AlNb2Ru4Ti in P4/mmm, 2 + 2 superlattice by DFT (PBEsol) => ΔEf -0.53 eV/atom